First-principles data

According to r2SCAN, a Ga atom (bonded to 4 O; to 5 O without the defect; 3.53 Å from the defect) at an O vacancy holding two H (charge +2; as one H on metal and a hydroxyl; the missing O was bonded to 3 In and 1 Zn; nearest metals Zn at 1.7 Å, In at 2.2 Å, In at 2.3 Å, In at 2.5 Å and Zn at 3.0 Å) in amorphous InGaZnO4 (remark: such values missed their lab check; a learned potential made the glass; the sign means little, as η is near 1) has a quadrupole coupling C_Q of ⁷¹Ga of -8.7 MHz and a field-gradient asymmetry η of 0.96.